Calculated properties

formula  space group  case  method  remark  result
Au$_{2}$SnSb$_{2}$  No. 166  (11$\bar{2}$0) face, 8.2 Å thin film  MS-B86bl  -  workfunction 4.3 eV
BaAuGa  No. 198  (0 0 1) face, 13.8 Å thin film  PET-OMAD-S (machine-learned potential)  -  surface energy γ 0.7 J/m2
L21 MnCo$_{2}$Ge  -  As at the Mn position, 25% As doping  PBEsol  -  near-Fermi-level density of states (DOS, window half-width ≈ 0.4 eV) 0.500 states/eV per atom; spin polarisation near the Fermi level 13.12 %; M$_{tot}$ per cell 18 μB; highest spin moment of any atom 3.163 μB
tetragonal WO3  P4/ncc  Rh substituting for W, 1 in 8  BEEF-vdW  doubtful: the moment doesn't fit the electron count, so bands are partly filled on this k-mesh  M$_{tot}$ per cell 2.778 μB; highest spin moment of any atom 1.041 μB